Formula & Space group & System & Method & Density of states within about 0.4 eV of the Fermi level [states/eV per atom] \\
\hline
La$_{6}$As$_{2}$SeS$_{3}$ & C2/m & neutral S-site vacancy ($\mathrm{V_{S}}$) (site 1 of 2), 36-atom cell & r²SCAN & 0.489 \\